Formula  Symmetry  Case  Method  Remark  Shortest He-Co distance [Å]  Shortest He-Al distance [Å]  Distance of He from the nearest ideal Al site (a vacated one) [Å]
cobalt aluminide (CoAl)  Pm$\bar{3}$m  He bound to the Al vacancy, He coordinated by 8 Co and 6 Al  r2SCAN  run without spin, though r2SCAN would give the crystal moments  2.48  2.78  0.00